[r2SCAN meta-GGA] Mg4P6ON12 (I-43m) (remark: signs depend on the cell's orientation): piezoelectric strain coefficient (d14) = 2.0 pC/N
[r2SCAN meta-GGA] CaAg2F8 (I422) (remark: signs depend on the cell's orientation): piezoelectric strain coefficient (d14) = -1.7 pC/N
[r²SCAN+U and HSE06] LiNbO3-type FeScO3 (R3c) (remark: signs depend on the cell's orientation): piezoelectric strain coefficient (d15) = -5.5 pC/N, piezoelectric strain coefficient (d22) = -0.9 pC/N, piezoelectric strain coefficient (d31) = 0.2 pC/N, piezoelectric strain coefficient (d33) = -5.2 pC/N
[r2SCAN meta-GGA] SrMg3SnN4 (Cm) (remark: signs depend on the cell's orientation): piezoelectric strain coefficient (d31) = -2.9 pC/N, piezoelectric strain coefficient (d32) = -0.1 pC/N, piezoelectric strain coefficient (d33) = 1.7 pC/N, piezoelectric strain coefficient (d35) = 2.5 pC/N